The (101) surface of Be2SnSiP4 (space group I-4) (P-terminated, with Be and P beneath, from the bulk band edges) was studied in DFT (r2SCAN), where its EA equals 4.36 eV.